{"compound": "CeVO4", "space_group": "I41/amd", "method": "revPBE", "a-axis length [Å]": 7.469, "lattice parameter c [Å]": 6.501, "expt.": "a = 7.399, c = 6.496 Å (zircon)"}
{"compound": "orthorhombic tantalum(V) nitride", "method": "PBE+D3", "theoretical bandgap energy [eV]": 1.2}